Simulation summary

| compound | space group | case | theory | mean lateral strain ε_lat [%] |
|---|---|---|---|---|
| PdSrH6 | R-3m | -2.25% uniaxial strain along [0001] | r²SCAN | 0.503 |
| 9R perovskite BaSiO3 | - | -1.5% uniaxial strain along [1-100] | r²SCAN | 0.333 |
| Ga7InSe6S2 | P3m1 | -2% uniaxial strain along [11-20] | r2SCAN+D3(BJ) | 0.467 |
| AlB2 | P6/mmm | +1% uniaxial strain along [0001] | r²SCAN | -0.004 |